DFT results

formula  case  functional  isotropic ¹³C hyperfine coupling constant [MHz]  dipolar ¹³C hyperfine coupling constant T (A∥ = a$_{iso}$ + 2T) [MHz]  atomic spin population (Voronoi partitioning) [electrons]
4H-silicon carbide  defect pair of substitutional Ti on the Si site and substitutional P on the Si site, 4H polytype, charge 0, spin 1/2, on the quasi-cubic site of Si and the quasi-cubic site of Si, about C1 symmetry, nucleus: C with 3 Si at 1.84 to 1.85 Å and 1 Ti at 2.11 Å, 2.11 Å from the atom with the most spin  DD-PBE0 on HSE06 geometries  -12.9  -0.78  0.015